Computed values

formula; space group; system; functional; volume [A^3/atom]
Pb2Cd2SnSe5; R3m; R3m order with 25% unlike pairs; DFT-PBEsol; 25
ordered Mg1.5Zn0.5Au; Cmmm; -; DFT (r2SCAN); 17
SrCd2As2; P-3m1; -; DFT (r2SCAN); 26
Ni2Co4Al3; P-3m1; -; hybrid DFT (HSE06); 12
LaY3Co2In2; Cm; +1% (001) biaxial strain; DFT (r2SCAN); 25
AlAsSiS; P3m1; +1% (0001) biaxial strain; rev-vdW-DF2; 23
NiCo2Cu2Al; Imm2; -; PET-OMat-S (machine-learned potential); 12
Ni3Pd; Imm2; -; DFT-PBEsol; 12